Calculated properties

[PBEsol+DMFT at 600 K, paramagnetic, with an assumed rate for phonons] tetragonal V4O5 (I4/m), double counting: following, bands: pbesol, kelvin: 600: paramagnet's resistivity at 600 K by DMFT = 314 μΩ cm, paramagnet's Seebeck coefficient at 600 K by DMFT = 43 μV/K
[r2SCAN+DMFT at 600 K, paramagnetic, with an assumed rate for phonons] tetragonal Nd2MnN2 (I4/mmm), double counting: following, bands: r2scan, kelvin: 600: paramagnet's resistivity at 600 K by DMFT = 147 μΩ cm, paramagnet's Seebeck coefficient at 600 K by DMFT = 16 μV/K
[r2SCAN+DMFT at 600 K with J = 1.2 eV and a fixed double counting, paramagnetic, with an assumed rate for phonons] monoclinic Fe3CoAs4 (Pm), j: 1.2, double counting: fixed, bands: r2scan, kelvin: 600: paramagnet's resistivity at 600 K by DMFT = 207 μΩ cm
[r2SCAN+DMFT at 600 K with J = 0.3 eV and a fixed double counting, paramagnetic, with an assumed rate for phonons] L12 FeNi3 (Pm-3m), j: 0.3, double counting: fixed, bands: r2scan, kelvin: 600 (remark: with mostly assumed scattering): paramagnet's resistivity at 600 K by DMFT = 29 μΩ cm
[r2SCAN+DMFT at 600 K with a fixed double counting, paramagnetic, with an assumed rate for phonons] rhombohedral Fe3Co2Ir3 (R-3m): paramagnet's resistivity at 600 K by DMFT = 55 μΩ cm, paramagnet's Seebeck coefficient at 600 K by DMFT = 1 μV/K
[r2SCAN+DMFT at 600 K with U = 6.1 eV, paramagnetic, with an assumed rate for phonons] VO2 (P42nm), u: 6.1, double counting: following, bands: r2scan, kelvin: 600 (remark: with mostly assumed scattering): paramagnet's resistivity at 600 K by DMFT = 139 μΩ cm